Calculated properties

PET-OMAD-S (machine-learned potential) predicts that La2NiZnS6 in R-3 has an elastic constant C44 of 16.45 GPa, a Poisson's ratio (Hill average) of 0.373, a longitudinal speed of sound in a polycrystal of 4.490 km/s, a transverse speed of sound in a polycrystal of 2.023 km/s and an elastic Debye temperature of 253.9 K.
PBEsol gives TaNbP2 in Pmm2 (-1% uniaxial strain along [100]) a longest distance from P to its first shell of neighbours of 2.523 Å and a mean transverse strain of 0.266 %.
MACE-MPA-0+D3(BJ) (machine-learned potential) predicts that Y$_{2}$ZrO$_{5}$ in C2/c, #15 (+1.5% biaxial strain in the (001) plane) has a volume of 15 Å³ per atom.
r2SCAN gives NaAgSe in I4/mmm, #139 a volume of 31 Å³ per atom.